Simulation summary

Within r²SCAN, Rh3PdSi2 (space group Pmc21) is found to have a bulk elastic modulus of 219 GPa. Within r2SCAN+rVV10, (H3O)PF6 (space group #2) is found to have an average volume per atom of 9.1 Å³ per atom. Within r2SCAN shifted to the HSE06 gap, CsPbInF6 (space group #74) is found to have a n∞ of 1.57, an ion-clamped dielectric constant of 2.46, a n(589 nm) of 1.58, an optical birefringence (λ → ∞) of 0.017, a birefringence (λ = 589 nm) of 0.019 and a constringence of 47. Within r²SCAN, SrPt3Al2 (space group #191) is found to have a real permittivity ε′ at 633 nm of -10 and an imaginary permittivity ε″ at 633 nm of 11. Within r²SCAN, Ba2BiScO5 (space group Cmc21) is found to have an energy offset between the first and second valence bands of 0.00 eV. SrCa3Pt2 (space group #26) was studied in r²SCAN, where its DOS at the Fermi level (SOC included) equals 0.31 per eV per atom. Within r2SCAN+U, Sr2TiNbO6 (space group #123) is found to have a mean interband ε″ (800–2500 nm) of 0.18. Within r²SCAN, Y3MgRh2 (space group #72) is found to have a real permittivity ε′ at 633 nm of -4.6 and an imaginary permittivity ε″ at 633 nm of 16. CsRbPaO4 (space group #107) was studied in r²SCAN, where its 5f orbital population per Pa atom (occupied states) equals 1.6, its centroid of the occupied Pa 5f PDOS (EF = 0) equals -1.62 eV, its 2p orbital population per O atom (occupied states) equals 4.7 and its centroid of the occupied O 2p PDOS (EF = 0) equals -1.78 eV. Within r²SCAN, CaLaIrCu (space group Amm2) is found to have a formation energy of -0.40 eV atom⁻¹. YScP (space group #139) was studied in r²SCAN (remark: metallic, and in good metals electrons carry most of the heat), where its B/G equals 1.46, its longitudinal acoustic velocity equals 6.10 km s⁻¹, its vt equals 3.65 km s⁻¹, its Debye velocity equals 4.04 km s⁻¹, its Debye temperature equals 436 K and its minimum lattice thermal conductivity κ_min equals 0.98 W m⁻¹ K⁻¹. MgGaON (space group Pca21) was studied in r²SCAN, where its energy offset between the first and second valence bands equals 0.12 eV. Ba2InF8 (space group #12) was studied in r²SCAN, where its unsigned quadrupole coupling constant (QCC) of In equals 460 MHz and its highest ν_NQR(In) equals 76.3 MHz. Cu5In (space group #189) was studied in r²SCAN, where its shear modulus G equals 36.9 GPa, its elastic modulus equals 101 GPa, its negative ratio of transverse to axial strain equals 0.37, its ρ equals 9.19 g/cm^3, its modulus of hydrostatic compression equals 135 GPa and its universal elastic anisotropy (AU) equals 0.64. LaPd3P2 (space group #12) was studied in r²SCAN, where its 3p orbital population per P atom (occupied states) equals 3.6 and its centroid of the occupied P 3p PDOS (EF = 0) equals -4.11 eV. Li2AgPuCl6 (space group #146) was studied in r²SCAN, where its electron density-of-states effective mass equals 25 m_0, its 300 K effective density of conduction-band states NC equals 3e+21 cm⁻³, its CB1–CB2 separation within the CBM spin channel equals 0.00 eV, its energy separation to the opposite-spin conduction band minimum equals 1.65 eV, its m*_DOS,h equals 26 m_0 and its Nv at 300 K equals 3.3e+21 cm⁻³.